Relaxed structures from a DFT study of the etch step (*N)2Si(OH)2 + H2O(g) + H2O(g) → (*N)Si(OH)3 + *NH + H2O(g) (H2O breaking the Si-N back bond, with a second H2O as the proton's relay; once the site has reacted with 1 H2O) on amorphous Si3N4 with 4.3 NH2 and 4.3 NH per nm²

They can include metastable forms, forms that only their symmetry keeps from distorting, and reference structures, such as a clean host or a free molecule. Many lattices were held, and may come from another functional. Learned potentials proposed many of the starting structures, and made any amorphous part.

A slab (29 H, 45 N, 2 O and 31 Si atoms), relaxed in r2SCAN+rVV10 with the first 39 atoms held:
107
Lattice="10.7284 0 0 0.5929 10.8538 0 0 0 27.5" pbc="T T F"
H 2.188 4.547 6
H 5.754 2.33 6.18
H 10.494 4.261 6.169
H 3.997 7.335 6.398
H 6.981 8.052 6.417
H 3.483 2.948 6.589
H 6.258 10.457 6.727
H 5.228 4.859 6.786
Si 1.007 4.577 6.898
H 1.956 8.568 7.009
H 10.335 1.802 7.178
N 3.734 6.919 7.282
Si 5.192 1.868 7.478
N 3.711 2.662 7.536
N 8.811 6.255 7.483
H 2.967 10.382 7.474
N 5.474 0.144 7.553
H 8.732 0.884 7.605
H 11.187 8.916 7.608
N 0.959 6.191 7.706
Si 7.428 7.49 7.714
N 8.138 0.096 7.828
Si 4.791 5.75 7.882
Si 2.231 7.385 7.867
N 10.335 8.554 8.019
N 1.193 3.546 8.275
Si 10.277 6.88 8.401
N 3.258 10.443 8.433
Si 10.619 2.415 8.501
N 6.178 6.616 8.522
Si 6.697 0.455 8.707
N 6.376 2.136 8.839
Si 2.889 3.427 8.774
Si 9.291 9.658 8.783
Si 8.696 4.95 8.914
N 7.897 8.588 8.904
N 9.094 3.269 8.985
N 3.942 4.813 9.137
N 2.371 7.853 9.543
Si 2.254 0.783 9.636
N 0.537 1.141 9.561
Si 3.503 9.253 9.623
Si 7.462 3.052 9.828
N 9.809 5.976 9.789
N 7.273 4.753 9.866
N 3.051 2.264 10.005
N 5.001 8.619 9.985
Si 6.665 8.912 10.055
Si 6.443 6.206 10.209
N 9.661 10.434 10.302
N 7.118 10.534 10.345
Si 3.926 5.089 10.833
N 3.448 10.545 10.828
Si 10.485 0.303 10.873
Si 1.993 7.064 11.133
N 7.106 7.564 11.08
N 5.031 6.278 11.243
N 2.311 5.325 11.348
Si 10.076 5.79 11.446
N 7.683 2.574 11.469
Si 8.443 10.341 11.521
Si 3.677 2.434 11.599
N 4.655 3.781 11.579
Si 4.719 7.93 11.592
N 1 9.824 11.717
N 10.528 4.142 11.801
N 0.408 7.121 11.773
N 10.138 1.415 12.107
N 3.067 8.021 12.146
N 4.793 1.266 12.174
Si 9.316 2.893 12.241
Si 4.529 10.656 12.203
Si 1.431 4.161 12.431
N 8.993 8.888 12.434
Si 6.452 1.811 12.549
H 5.101 3.994 12.469
N 8.774 6.038 12.525
Si 10.689 8.645 12.47
N 5.426 9.23 12.493
Si 7.954 7.517 12.55
N 2.288 2.63 12.651
N 7.382 0.418 12.88
Si 2.24 9.44 12.855
H 10.368 1.073 13.032
H 8.654 5.353 13.265
H 5.76 9.049 13.437
N 3.274 10.709 13.442
H 7.918 10.742 13.737
Si 2.216 1.453 13.936
N 6.154 2.844 13.878
N 9.034 3.273 13.913
N 0.954 8.883 13.923
N 7.054 7.592 14.041
N 1.293 4.711 14.064
H 0.864 5.617 14.21
H 6.867 3.432 14.28
H 9.912 3.558 14.348
H 6.498 6.772 14.262
H 8.647 2.517 14.467
H 5.336 2.689 14.454
H 2.114 4.618 14.65
H 1.099 8.158 14.615
O 0.763 1.28 14.696
H 0.506 0.349 14.795
H 7.626 7.815 14.847
O 3.294 2.047 15.045
H 3.333 1.537 15.859

A slab (33 H, 45 N, 4 O and 31 Si atoms), relaxed in r2SCAN+rVV10 with the first 39 atoms held:
113
Lattice="10.7284 0 0 0.5929 10.8538 0 0 0 27.5" pbc="T T F"
H 2.188 4.547 6
H 5.754 2.33 6.18
H 10.494 4.261 6.169
H 3.997 7.335 6.398
H 6.981 8.052 6.417
H 3.483 2.948 6.589
H 6.258 10.457 6.727
H 5.228 4.859 6.786
Si 1.007 4.577 6.898
H 1.956 8.568 7.009
H 10.335 1.802 7.178
N 3.734 6.919 7.282
Si 5.192 1.868 7.478
N 3.711 2.662 7.536
N 8.811 6.255 7.483
H 2.967 10.382 7.474
N 5.474 0.144 7.553
H 8.732 0.884 7.605
H 11.187 8.916 7.608
N 0.959 6.191 7.706
Si 7.428 7.49 7.714
N 8.138 0.096 7.828
Si 4.791 5.75 7.882
Si 2.231 7.385 7.867
N 10.335 8.554 8.019
N 1.193 3.546 8.275
Si 10.277 6.88 8.401
N 3.258 10.443 8.433
Si 10.619 2.415 8.501
N 6.178 6.616 8.522
Si 6.697 0.455 8.707
N 6.376 2.136 8.839
Si 2.889 3.427 8.774
Si 9.291 9.658 8.783
Si 8.696 4.95 8.914
N 7.897 8.588 8.904
N 9.094 3.269 8.985
N 3.942 4.813 9.137
N 2.371 7.853 9.543
Si 2.252 0.784 9.636
N 0.535 1.144 9.571
Si 3.499 9.253 9.623
Si 7.465 3.05 9.831
N 9.807 5.973 9.788
N 7.273 4.753 9.867
N 3.054 2.263 10
N 4.999 8.619 9.978
Si 6.661 8.916 10.051
Si 6.444 6.205 10.208
N 9.664 10.434 10.303
N 7.12 10.534 10.346
Si 3.931 5.088 10.832
N 3.444 10.547 10.831
Si 10.484 0.303 10.887
Si 1.996 7.064 11.131
N 7.101 7.568 11.081
N 5.034 6.278 11.243
N 2.317 5.325 11.345
Si 10.079 5.783 11.445
N 7.691 2.571 11.47
Si 8.446 10.335 11.521
Si 3.688 2.436 11.589
N 4.67 3.78 11.568
Si 4.718 7.93 11.586
N 0.996 9.82 11.728
N 10.535 4.135 11.799
N 0.409 7.112 11.759
N 10.145 1.403 12.136
N 3.07 8.027 12.139
N 4.796 1.266 12.169
Si 4.529 10.659 12.195
Si 9.326 2.886 12.251
Si 1.441 4.166 12.432
N 8.999 8.881 12.432
Si 6.456 1.809 12.55
H 5.107 3.988 12.465
N 8.779 6.04 12.531
Si 7.959 7.516 12.542
Si 10.696 8.628 12.477
N 5.422 9.233 12.484
N 2.304 2.637 12.645
N 7.368 0.402 12.874
Si 2.226 9.435 12.869
H 10.37 1.047 13.059
H 8.644 5.341 13.257
H 5.89 9.075 13.371
N 3.278 10.708 13.457
H 7.998 10.779 13.763
N 6.158 2.841 13.876
N 9.038 3.291 13.916
N 0.964 8.825 13.917
Si 2.262 1.494 13.952
N 7.046 7.598 14.048
N 1.312 4.731 14.06
H 0.951 5.667 14.195
H 6.459 6.781 14.202
H 6.876 3.425 14.278
H 9.919 3.583 14.341
H 8.661 2.538 14.482
H 5.355 2.661 14.469
H 1.13 8.095 14.599
O 0.789 1.431 14.677
H 2.113 4.579 14.662
H 7.678 7.667 14.84
H 4.043 9.688 14.833
O 3.383 2.001 15.045
H 5.156 8.767 15.409
H 0.795 0.853 15.452
O 4.293 9.144 15.62
H 3.29 1.527 15.893
H 3.637 10.306 16.73
O 2.555 0.255 17.024
H 2.552 0.235 17.984

A slab (33 H, 45 N, 4 O and 31 Si atoms), relaxed in r2SCAN+rVV10 with the first 39 atoms held:
113
Lattice="10.7284 0 0 0.5929 10.8538 0 0 0 27.5" pbc="T T F"
H 2.188 4.547 6
H 5.754 2.33 6.18
H 10.494 4.261 6.169
H 3.997 7.335 6.398
H 6.981 8.052 6.417
H 3.483 2.948 6.589
H 6.258 10.457 6.727
H 5.228 4.859 6.786
Si 1.007 4.577 6.898
H 1.956 8.568 7.009
H 10.335 1.802 7.178
N 3.734 6.919 7.282
Si 5.192 1.868 7.478
N 3.711 2.662 7.536
N 8.811 6.255 7.483
H 2.967 10.382 7.474
N 5.474 0.144 7.553
H 8.732 0.884 7.605
H 11.187 8.916 7.608
N 0.959 6.191 7.706
Si 7.428 7.49 7.714
N 8.138 0.096 7.828
Si 4.791 5.75 7.882
Si 2.231 7.385 7.867
N 10.335 8.554 8.019
N 1.193 3.546 8.275
Si 10.277 6.88 8.401
N 3.258 10.443 8.433
Si 10.619 2.415 8.501
N 6.178 6.616 8.522
Si 6.697 0.455 8.707
N 6.376 2.136 8.839
Si 2.889 3.427 8.774
Si 9.291 9.658 8.783
Si 8.696 4.95 8.914
N 7.897 8.588 8.904
N 9.094 3.269 8.985
N 3.942 4.813 9.137
N 2.371 7.853 9.543
Si 2.247 0.787 9.635
N 0.534 1.146 9.575
Si 3.491 9.252 9.629
Si 7.467 3.049 9.833
N 9.805 5.972 9.785
N 7.273 4.751 9.865
N 3.063 2.257 9.992
N 4.996 8.633 9.99
Si 6.663 8.912 10.05
Si 6.445 6.203 10.208
N 9.66 10.438 10.303
N 7.116 10.532 10.348
Si 3.931 5.086 10.829
N 3.426 10.554 10.849
Si 10.48 0.303 10.893
Si 1.989 7.053 11.121
N 7.091 7.57 11.085
N 5.032 6.276 11.238
N 2.312 5.321 11.326
Si 10.069 5.779 11.442
N 7.693 2.571 11.473
Si 8.444 10.331 11.523
Si 3.694 2.437 11.58
N 4.67 3.782 11.57
Si 4.724 7.923 11.591
N 0.996 9.809 11.714
N 10.528 4.133 11.796
N 0.403 7.106 11.75
N 10.145 1.395 12.148
N 3.069 8.009 12.129
N 4.804 1.267 12.156
Si 4.567 10.655 12.159
Si 9.327 2.881 12.26
Si 1.435 4.173 12.416
N 8.995 8.876 12.424
H 5.106 3.987 12.469
N 8.766 6.032 12.519
Si 10.686 8.619 12.473
N 5.406 9.224 12.51
Si 6.465 1.811 12.556
N 2.296 2.64 12.606
Si 7.953 7.513 12.551
Si 2.211 9.391 12.845
N 7.362 0.395 12.874
H 10.373 1.046 13.078
H 8.647 5.347 13.261
H 5.815 9.048 13.427
N 3.287 10.704 13.464
H 8.031 10.795 13.771
N 6.145 2.834 13.882
N 9.034 3.288 13.92
N 0.961 8.815 13.898
Si 2.203 1.591 13.966
N 1.331 4.733 14.041
N 7.058 7.613 14.041
H 0.931 5.65 14.196
H 6.861 3.41 14.298
H 9.917 3.571 14.347
H 6.48 6.814 14.279
H 3.652 10.304 14.388
H 8.665 2.532 14.488
H 5.355 2.624 14.484
H 2.134 4.598 14.643
H 1.11 8.148 14.643
O 0.767 1.441 14.684
H 7.636 7.837 14.843
O 3.353 1.958 15.057
H 1.001 1.102 15.634
O 3.71 9.475 15.825
H 3.014 1.568 15.938
H 4.562 9.353 16.254
H 3.229 10.239 16.353
O 1.984 0.653 16.76
H 1.746 0.773 17.681

A slab (33 H, 45 N, 4 O and 31 Si atoms), relaxed in r2SCAN+rVV10 with the first 39 atoms held:
113
Lattice="10.7284 0 0 0.5929 10.8538 0 0 0 27.5" pbc="T T F"
H 2.188 4.547 6
H 5.754 2.33 6.18
H 10.494 4.261 6.169
H 3.997 7.335 6.398
H 6.981 8.052 6.417
H 3.483 2.948 6.589
H 6.258 10.457 6.727
H 5.228 4.859 6.786
Si 1.007 4.577 6.898
H 1.956 8.568 7.009
H 10.335 1.802 7.178
N 3.734 6.919 7.282
Si 5.192 1.868 7.478
N 3.711 2.662 7.536
N 8.811 6.255 7.483
H 2.967 10.382 7.474
N 5.474 0.144 7.553
H 8.732 0.884 7.605
H 11.187 8.916 7.608
N 0.959 6.191 7.706
Si 7.428 7.49 7.714
N 8.138 0.096 7.828
Si 4.791 5.75 7.882
Si 2.231 7.385 7.867
N 10.335 8.554 8.019
N 1.193 3.546 8.275
Si 10.277 6.88 8.401
N 3.258 10.443 8.433
Si 10.619 2.415 8.501
N 6.178 6.616 8.522
Si 6.697 0.455 8.707
N 6.376 2.136 8.839
Si 2.889 3.427 8.774
Si 9.291 9.658 8.783
Si 8.696 4.95 8.914
N 7.897 8.588 8.904
N 9.094 3.269 8.985
N 3.942 4.813 9.137
N 2.371 7.853 9.543
Si 2.247 0.791 9.637
N 0.533 1.142 9.568
Si 3.492 9.249 9.624
Si 7.463 3.054 9.821
N 9.809 5.972 9.787
N 7.271 4.755 9.858
N 3.049 2.268 10.009
N 4.996 8.626 9.982
Si 6.661 8.913 10.047
Si 6.445 6.204 10.208
N 9.655 10.427 10.299
N 7.11 10.533 10.349
Si 3.921 5.081 10.831
N 3.43 10.548 10.847
Si 10.459 0.318 10.879
Si 1.997 7.044 11.124
N 7.087 7.576 11.09
N 5.033 6.268 11.238
N 2.306 5.312 11.333
Si 10.09 5.781 11.444
N 7.677 2.591 11.458
Si 8.439 10.326 11.526
Si 3.638 2.437 11.63
N 4.637 3.778 11.599
Si 4.732 7.918 11.586
N 1.008 9.846 11.716
N 10.538 4.131 11.798
N 0.415 7.121 11.754
N 4.804 1.28 12.143
N 10.037 1.39 12.124
N 3.076 8.015 12.123
Si 4.592 10.665 12.128
Si 9.295 2.909 12.236
Si 1.441 4.121 12.442
N 9.016 8.883 12.424
Si 6.453 1.815 12.525
H 5.054 4.027 12.489
N 8.779 6.039 12.511
Si 7.974 7.519 12.543
Si 10.706 8.639 12.466
N 5.401 9.225 12.501
N 2.26 2.567 12.666
Si 2.236 9.41 12.824
N 7.266 0.347 12.862
H 10.602 1.25 12.961
H 8.673 5.35 13.254
H 5.905 9.077 13.374
N 3.341 10.715 13.476
H 7.719 0.181 13.748
N 6.236 2.792 13.909
N 8.999 3.384 13.881
N 0.985 8.849 13.898
N 1.344 4.766 14.043
N 7.075 7.628 14.035
H 6.809 3.606 14.073
H 1.041 5.73 14.114
Si 2.276 1.554 14.229
H 5.305 2.847 14.309
H 9.888 3.615 14.323
H 6.498 6.826 14.269
H 3.76 10.236 14.286
O 0.646 1.716 14.513
H 8.502 2.731 14.475
H 2.168 4.625 14.618
H 1.171 8.143 14.6
H 7.661 7.847 14.832
O 3.483 2.541 14.871
H 0.367 1.061 15.163
H 3.785 2.162 15.705
O 3.488 8.784 15.728
O 2.398 0.558 15.809
H 3.247 9.697 16.01
H 4.333 8.598 16.148
H 2.104 1.065 16.572

A slab (33 H, 45 N, 4 O and 31 Si atoms), relaxed in r2SCAN+rVV10 with the first 39 atoms held:
113
Lattice="10.7284 0 0 0.5929 10.8538 0 0 0 27.5" pbc="T T F"
H 2.188 4.547 6
H 5.754 2.33 6.18
H 10.494 4.261 6.169
H 3.997 7.335 6.398
H 6.981 8.052 6.417
H 3.483 2.948 6.589
H 6.258 10.457 6.727
H 5.228 4.859 6.786
Si 1.007 4.577 6.898
H 1.956 8.568 7.009
H 10.335 1.802 7.178
N 3.734 6.919 7.282
Si 5.192 1.868 7.478
N 3.711 2.662 7.536
N 8.811 6.255 7.483
H 2.967 10.382 7.474
N 5.474 0.144 7.553
H 8.732 0.884 7.605
H 11.187 8.916 7.608
N 0.959 6.191 7.706
Si 7.428 7.49 7.714
N 8.138 0.096 7.828
Si 4.791 5.75 7.882
Si 2.231 7.385 7.867
N 10.335 8.554 8.019
N 1.193 3.546 8.275
Si 10.277 6.88 8.401
N 3.258 10.443 8.433
Si 10.619 2.415 8.501
N 6.178 6.616 8.522
Si 6.697 0.455 8.707
N 6.376 2.136 8.839
Si 2.889 3.427 8.774
Si 9.291 9.658 8.783
Si 8.696 4.95 8.914
N 7.897 8.588 8.904
N 9.094 3.269 8.985
N 3.942 4.813 9.137
N 2.371 7.853 9.543
Si 2.249 0.793 9.648
N 0.533 1.124 9.555
Si 3.491 9.26 9.634
Si 7.478 3.041 9.827
N 9.8 5.963 9.776
N 7.28 4.745 9.879
N 4.996 8.63 9.988
N 3.004 2.301 10.068
Si 6.664 8.913 10.058
Si 6.453 6.201 10.203
N 9.669 10.44 10.31
N 7.124 10.534 10.348
Si 3.948 5.087 10.818
Si 10.512 0.264 10.888
N 3.413 10.556 10.851
Si 1.987 7.05 11.093
N 7.116 7.555 11.067
N 5.048 6.274 11.243
N 2.333 5.332 11.317
Si 10.063 5.772 11.426
N 7.73 2.521 11.455
N 4.761 3.772 11.504
Si 8.449 10.337 11.526
Si 4.709 7.924 11.582
Si 3.692 2.481 11.652
N 0.391 7.103 11.689
N 1.001 9.77 11.731
N 10.537 4.123 11.773
N 10.212 1.377 12.144
N 3.063 7.953 12.123
N 4.767 1.259 12.184
Si 9.371 2.846 12.243
Si 4.473 10.644 12.234
H 5.194 4.111 12.352
Si 1.43 4.294 12.449
Si 10.668 8.593 12.449
N 8.98 8.875 12.42
Si 6.449 1.778 12.524
Si 7.934 7.518 12.55
N 5.443 9.222 12.477
N 8.81 6.06 12.562
N 2.47 2.919 12.837
N 7.387 0.41 12.898
Si 2.202 9.302 12.881
H 10.735 1.16 12.985
H 8.562 5.313 13.2
H 5.593 9.084 13.474
N 3.245 10.51 13.478
H 7.865 10.697 13.727
N 9.093 3.201 13.927
N 0.918 8.711 13.904
N 6.235 2.743 13.963
H 5.483 3.42 14.016
N 1.064 5.003 13.974
H 0.315 5.682 13.984
H 6.209 6.975 14.091
N 7.04 7.561 14.063
H 7.09 3.209 14.267
H 9.935 3.609 14.337
H 3.628 10.331 14.404
H 8.87 2.374 14.475
Si 2.72 2.552 14.527
H 1.051 7.935 14.54
H 1.805 5.249 14.615
H 4.832 1.844 14.792
H 7.635 7.248 14.826
O 3.923 1.521 14.979
H 1.242 1.044 15.107
O 1.351 1.996 15.221
O 3.22 3.974 15.225
H 6.144 9.18 15.366
O 5.307 9.553 15.679
H 5.399 10.515 15.681
H 3.517 3.852 16.132

A slab (33 H, 45 N, 4 O and 31 Si atoms), relaxed in r2SCAN+rVV10 with the first 39 atoms held:
113
Lattice="10.7284 0 0 0.5929 10.8538 0 0 0 27.5" pbc="T T F"
H 2.188 4.547 6
H 5.754 2.33 6.18
H 10.494 4.261 6.169
H 3.997 7.335 6.398
H 6.981 8.052 6.417
H 3.483 2.948 6.589
H 6.258 10.457 6.727
H 5.228 4.859 6.786
Si 1.007 4.577 6.898
H 1.956 8.568 7.009
H 10.335 1.802 7.178
N 3.734 6.919 7.282
Si 5.192 1.868 7.478
N 3.711 2.662 7.536
N 8.811 6.255 7.483
H 2.967 10.382 7.474
N 5.474 0.144 7.553
H 8.732 0.884 7.605
H 11.187 8.916 7.608
N 0.959 6.191 7.706
Si 7.428 7.49 7.714
N 8.138 0.096 7.828
Si 4.791 5.75 7.882
Si 2.231 7.385 7.867
N 10.335 8.554 8.019
N 1.193 3.546 8.275
Si 10.277 6.88 8.401
N 3.258 10.443 8.433
Si 10.619 2.415 8.501
N 6.178 6.616 8.522
Si 6.697 0.455 8.707
N 6.376 2.136 8.839
Si 2.889 3.427 8.774
Si 9.291 9.658 8.783
Si 8.696 4.95 8.914
N 7.897 8.588 8.904
N 9.094 3.269 8.985
N 3.942 4.813 9.137
N 2.371 7.853 9.543
Si 2.257 0.783 9.636
N 0.542 1.139 9.555
Si 3.505 9.253 9.621
Si 7.464 3.051 9.825
N 9.803 5.978 9.789
N 7.273 4.753 9.869
N 3.042 2.269 10.011
N 5.005 8.612 9.977
Si 6.668 8.915 10.06
Si 6.45 6.209 10.214
N 9.667 10.447 10.292
N 7.124 10.536 10.346
Si 3.927 5.087 10.827
N 3.461 10.547 10.823
Si 10.494 0.299 10.869
Si 1.997 7.064 11.138
N 7.104 7.569 11.092
N 5.034 6.274 11.266
N 2.322 5.324 11.363
Si 10.069 5.788 11.445
N 7.685 2.568 11.466
N 4.678 3.768 11.541
Si 8.458 10.347 11.516
Si 3.671 2.439 11.605
Si 4.723 7.941 11.588
N 1.015 9.818 11.706
N 10.523 4.14 11.793
N 0.409 7.113 11.766
N 10.136 1.4 12.106
N 3.074 8.023 12.148
N 4.792 1.272 12.173
Si 9.329 2.882 12.242
Si 4.527 10.659 12.208
H 5.134 3.974 12.42
N 9.014 8.897 12.407
Si 6.454 1.796 12.527
Si 1.424 4.172 12.454
N 8.761 6.04 12.523
Si 10.704 8.643 12.46
N 5.429 9.236 12.489
Si 7.968 7.538 12.563
N 2.311 2.662 12.686
N 7.382 0.413 12.884
Si 2.241 9.446 12.866
H 10.483 1.115 13.017
H 8.667 5.393 13.298
H 5.797 9.05 13.421
N 3.273 10.717 13.437
H 4.917 5.774 13.5
H 7.873 10.71 13.721
N 6.186 2.837 13.903
N 9.062 3.214 13.931
N 0.959 8.861 13.914
Si 2.278 1.461 13.981
H 5.627 4.525 14.109
N 1.207 4.763 14.056
H 0.691 5.63 14.149
N 7.137 7.694 14.072
H 9.917 3.613 14.323
O 5.243 5.415 14.342
H 7.05 3.123 14.361
H 6.615 6.894 14.422
H 8.883 2.365 14.462
H 5.515 2.429 14.554
H 1.112 8.124 14.591
O 0.774 1.381 14.656
H 1.957 4.732 14.738
H 7.707 8.087 14.81
H 0.581 0.503 15.01
O 3.403 1.845 15.102
H 3.361 2.744 15.49
H 4.124 4.904 15.484
O 3.469 4.422 16.051
H 3.671 4.641 16.964

A slab (33 H, 45 N, 4 O and 31 Si atoms), relaxed in r2SCAN+rVV10 with the first 39 atoms held:
113
Lattice="10.7284 0 0 0.5929 10.8538 0 0 0 27.5" pbc="T T F"
H 2.188 4.547 6
H 5.754 2.33 6.18
H 10.494 4.261 6.169
H 3.997 7.335 6.398
H 6.981 8.052 6.417
H 3.483 2.948 6.589
H 6.258 10.457 6.727
H 5.228 4.859 6.786
Si 1.007 4.577 6.898
H 1.956 8.568 7.009
H 10.335 1.802 7.178
N 3.734 6.919 7.282
Si 5.192 1.868 7.478
N 3.711 2.662 7.536
N 8.811 6.255 7.483
H 2.967 10.382 7.474
N 5.474 0.144 7.553
H 8.732 0.884 7.605
H 11.187 8.916 7.608
N 0.959 6.191 7.706
Si 7.428 7.49 7.714
N 8.138 0.096 7.828
Si 4.791 5.75 7.882
Si 2.231 7.385 7.867
N 10.335 8.554 8.019
N 1.193 3.546 8.275
Si 10.277 6.88 8.401
N 3.258 10.443 8.433
Si 10.619 2.415 8.501
N 6.178 6.616 8.522
Si 6.697 0.455 8.707
N 6.376 2.136 8.839
Si 2.889 3.427 8.774
Si 9.291 9.658 8.783
Si 8.696 4.95 8.914
N 7.897 8.588 8.904
N 9.094 3.269 8.985
N 3.942 4.813 9.137
N 2.371 7.853 9.543
Si 2.253 0.783 9.636
N 0.538 1.14 9.561
Si 3.504 9.255 9.621
Si 7.464 3.051 9.829
N 9.813 5.962 9.789
N 7.274 4.754 9.872
N 3.04 2.27 10.01
N 5.003 8.615 9.98
Si 6.667 8.915 10.06
Si 6.449 6.212 10.214
N 9.663 10.444 10.298
N 7.122 10.536 10.346
Si 3.937 5.091 10.822
N 3.453 10.546 10.821
Si 10.494 0.292 10.876
Si 1.993 7.077 11.132
N 7.104 7.57 11.09
N 5.033 6.282 11.263
N 2.332 5.334 11.353
N 7.688 2.567 11.472
N 4.692 3.773 11.53
Si 10.069 5.786 11.451
Si 8.451 10.345 11.521
Si 3.678 2.449 11.597
Si 4.718 7.947 11.592
N 0.402 7.118 11.746
N 1.006 9.807 11.709
N 10.525 4.136 11.841
N 10.154 1.392 12.122
N 4.784 1.272 12.169
N 3.067 8.023 12.158
Si 4.509 10.664 12.211
Si 9.328 2.865 12.253
H 5.152 3.974 12.409
Si 1.444 4.198 12.436
N 9 8.893 12.419
Si 6.444 1.8 12.536
N 8.772 6.047 12.536
Si 10.692 8.635 12.464
N 5.417 9.245 12.494
Si 7.953 7.533 12.57
N 2.326 2.693 12.684
N 7.38 0.418 12.888
Si 2.222 9.451 12.885
H 10.435 1.064 13.04
H 8.613 5.359 13.265
H 5.773 9.057 13.431
N 3.245 10.738 13.431
H 4.711 5.809 13.548
H 7.869 10.714 13.724
N 6.134 2.844 13.893
N 9.019 3.193 13.938
N 0.944 8.844 13.912
Si 2.311 1.495 13.985
N 1.341 4.973 14.01
H 0.474 5.487 14.134
H 2.086 5.659 14.121
N 7.088 7.654 14.061
H 5.376 4.578 14.192
H 8.709 2.361 14.435
H 6.954 3.194 14.378
H 9.881 3.473 14.399
O 4.965 5.447 14.411
H 6.514 6.875 14.376
H 5.441 2.441 14.527
H 1.076 8.138 14.624
O 0.812 1.553 14.672
H 7.631 8.014 14.835
O 3.463 1.817 15.089
H 0.698 0.921 15.39
H 3.348 2.68 15.574
H 2.258 4.361 15.648
H 3.725 4.756 15.732
O 3.061 4.207 16.187

A slab (33 H, 45 N, 4 O and 31 Si atoms), relaxed in r2SCAN+rVV10 with the first 39 atoms held:
113
Lattice="10.7284 0 0 0.5929 10.8538 0 0 0 27.5" pbc="T T F"
H 2.188 4.547 6
H 5.754 2.33 6.18
H 10.494 4.261 6.169
H 3.997 7.335 6.398
H 6.981 8.052 6.417
H 3.483 2.948 6.589
H 6.258 10.457 6.727
H 5.228 4.859 6.786
Si 1.007 4.577 6.898
H 1.956 8.568 7.009
H 10.335 1.802 7.178
N 3.734 6.919 7.282
Si 5.192 1.868 7.478
N 3.711 2.662 7.536
N 8.811 6.255 7.483
H 2.967 10.382 7.474
N 5.474 0.144 7.553
H 8.732 0.884 7.605
H 11.187 8.916 7.608
N 0.959 6.191 7.706
Si 7.428 7.49 7.714
N 8.138 0.096 7.828
Si 4.791 5.75 7.882
Si 2.231 7.385 7.867
N 10.335 8.554 8.019
N 1.193 3.546 8.275
Si 10.277 6.88 8.401
N 3.258 10.443 8.433
Si 10.619 2.415 8.501
N 6.178 6.616 8.522
Si 6.697 0.455 8.707
N 6.376 2.136 8.839
Si 2.889 3.427 8.774
Si 9.291 9.658 8.783
Si 8.696 4.95 8.914
N 7.897 8.588 8.904
N 9.094 3.269 8.985
N 3.942 4.813 9.137
N 2.371 7.853 9.543
Si 2.258 0.782 9.635
N 0.544 1.143 9.555
Si 3.504 9.253 9.619
Si 7.463 3.051 9.83
N 9.804 5.979 9.793
N 7.272 4.753 9.867
N 3.052 2.263 10.002
N 5.002 8.61 9.976
Si 6.666 8.914 10.058
Si 6.45 6.209 10.215
N 7.119 10.536 10.344
N 9.662 10.458 10.286
Si 3.924 5.084 10.829
N 3.462 10.544 10.824
Si 10.492 0.303 10.861
Si 1.99 7.063 11.133
N 7.092 7.573 11.097
N 5.032 6.271 11.266
N 2.316 5.325 11.354
N 7.683 2.575 11.474
Si 10.065 5.792 11.453
Si 8.455 10.351 11.51
Si 3.673 2.43 11.596
N 4.668 3.767 11.553
Si 4.728 7.941 11.585
N 1.015 9.814 11.678
N 10.522 4.146 11.809
N 0.409 7.114 11.778
N 10.143 1.405 12.102
N 4.796 1.27 12.174
N 3.068 8.017 12.152
Si 4.53 10.659 12.209
Si 9.327 2.885 12.253
Si 1.428 4.166 12.448
N 9.014 8.9 12.391
Si 6.456 1.8 12.541
H 5.092 3.965 12.452
N 8.746 6.04 12.518
Si 10.702 8.652 12.458
N 5.42 9.234 12.496
Si 7.966 7.545 12.567
N 2.294 2.637 12.652
Si 2.235 9.464 12.85
N 7.39 0.415 12.882
H 10.397 1.07 13.023
H 8.675 5.412 13.311
H 5.172 5.768 13.301
H 5.793 9.043 13.427
N 3.27 10.727 13.429
H 7.879 10.707 13.715
Si 2.222 1.464 13.945
N 6.17 2.821 13.915
N 9.062 3.211 13.939
N 0.949 8.913 13.905
N 1.292 4.707 14.075
H 3.072 7.236 14.091
N 7.153 7.724 14.079
H 5.572 4.571 14.18
O 5.261 5.502 14.234
H 0.911 5.634 14.228
H 9.914 3.606 14.342
H 7.005 3.142 14.396
H 6.612 6.939 14.438
H 8.853 2.377 14.481
H 5.449 2.471 14.543
H 2.132 4.631 14.64
H 1.114 8.236 14.642
O 0.764 1.289 14.692
H 0.526 0.355 14.817
H 7.732 8.117 14.809
O 3.308 2.035 15.053
O 3.101 7.137 15.057
H 3.832 6.51 15.165
H 3.281 1.57 15.895
